First-principles data

When (CH3)2NNH2 adsorbed on Ir(111) precovered with 3.1 acac per nm² (1.61 nm² cell, acac: acetylacetonate) is calculated with RPBE//rev-vdW-DF2 (remark: the same calculation in rev-vdW-DF2 missed its lab check on clean surfaces; the layer has a lower arrangement that the search missed; the search may have missed a lower arrangement of the layer), the ΔE_ads (negative for stable adsorption) is 0.22 eV.
When TaCl5 on Al-terminated Al3Ta(110) with a preadsorbed CH3CH(CH2)CH3 density of 3.6 × 10¹⁴ cm⁻² (1.4 nm² surface supercell) is calculated with rev-vdW-DF2 (remark: this method missed its lab check on clean surfaces; the layer rearranges into a higher form than its reference, and a lower one may exist), the ΔE_ads (negative for stable adsorption) is -0.45 eV and the adsorption energy difference from the bare surface (positive if weaker) is 1.85 eV.
We ran rev-vdW-DF2 on SiHCl3 on Ru/Si-terminated RuSi(110) (CsCl type) with 12.3 F/nm² precoverage (0.97 nm² surface supercell) (remark: this method missed its lab check on clean surfaces; the surface itself rearranges; the layer rearranges into a lower form than its reference; may include a further rebuilding of the surface) and found that its ΔE_ads (negative for stable adsorption) is -0.43 eV.
When acetic acid adsorbed on β-Si3N4(10-10) with 4.5 NH2 and 4.5 NH per nm² (molecular adsorbate, areal density 0.76 nm⁻²) is calculated with rev-vdW-DF2//r²SCAN+rVV10 (remark: not checked against measurements), the binding energy to the surface (negative if bound) is -0.91 eV.
We ran ωB97M-V//r²SCAN+rVV10 on WCl5 adsorbed on bare AlN(10-10) (coverage 1.08 per nm², intact) (remark: not checked against measurements; at best metastable, as a reacted form is lower in r2SCAN+rVV10) and found that its binding energy to the surface (negative if bound) is -5.87 eV.
When ScCp3 adsorbed on Al/Sc-terminated Al3Sc(111) precovered with 2.5 CH3CH(CH2)CH3 per nm² (2.03 nm² surface supercell) is calculated with optB88-vdW//rev-vdW-DF2 (remark: the same calculation in rev-vdW-DF2 missed its lab check on clean surfaces), the ΔE_ads (negative for stable adsorption) is -1.77 eV and the adsorption energy difference from the bare surface (positive if weaker) is -0.26 eV.
When C2H4 on a Ge(100)-(2×1) slab whose dimer atoms each carry one H (molecular adsorbate, areal density 0.78 nm⁻²) is calculated with r²SCAN+rVV10 (remark: not checked against measurements; at best metastable, as a reacted form is lower in r2SCAN+rVV10), the binding energy to the surface (negative if bound) is -0.17 eV.
We ran optB88-vdW//rev-vdW-DF2 on CH3 adsorbed on Al-terminated Al3Ti(110) precovered with 3.6 CH3CH(CH3)O per nm² (1.4 nm² cell) (remark: the same calculation in rev-vdW-DF2 missed its lab check on clean surfaces) and found that its ΔE_ads (negative for stable adsorption) is -1.97 eV and its adsorption energy difference from the bare surface (positive if weaker) is -0.02 eV.
When Ru(CH2CHCHCH2)(PhEt) adsorbed on Ru(0001) precovered with 7.5 NH per nm² (1.59 nm² cell, PhEt: ethylbenzene) is calculated with RPBE//rev-vdW-DF2 (remark: the same calculation in rev-vdW-DF2 missed its lab check on clean surfaces; an adsorbate's ring lies on the surface, and has nearly left its metal; the layer has a lower arrangement that the search missed), the ΔE_ads (negative for stable adsorption) is 1.97 eV.
We ran RPBE//rev-vdW-DF2 on RhF6 adsorbed on Rh(111) with an Al precoverage of 11.9 nm⁻² (1.01 nm² surface supercell) (remark: the same calculation in rev-vdW-DF2 missed its lab check on clean surfaces; it may split as it lands; the search may have missed a lower arrangement of the layer) and found that its ΔE_ads (negative for stable adsorption) is -7.56 eV and its adsorption energy difference from the bare surface (positive if weaker) is -4.50 eV.
When α-cristobalite SiO2(101) with 4.9 F per nm² and adsorbed CO2 (molecular adsorbate, areal density 0.61 nm⁻²) is calculated with r²SCAN+rVV10 (remark: not checked against measurements), the binding energy to the surface (negative if bound) is -0.24 eV.
We ran ωB97M-V//r²SCAN+rVV10 on MoF6 adsorbed on hydroxylated wurtzite ZnO(0001), with 5.6 bridging OH per nm² (coverage 0.92 per nm², intact) (remark: not checked against measurements; partly dissociated, with a bond stretched by over 18%; the slab has an unscreened polarization field; a bond of the surface opens) and found that its binding energy to the surface (negative if bound) is -3.33 eV.